- reaction in which aqueous peracetic acid oxidizes the silicon–hydrogen bond of the Si(GeH$_{3}$)(SiH$_{3}$)$_{2}$-H cluster model for SiGe, +3 explicit H2O, 1 M etchant, 1-step oxidation: ωB97M-V/SMD//B3LYP-D4 (remark: this method missed its lab check) Gibbs free energy of activation from the separated reactants, Si–O and H–O forming, Si–H and O–O breaking, H transferred, T = 25 °C 143.8 kJ/mol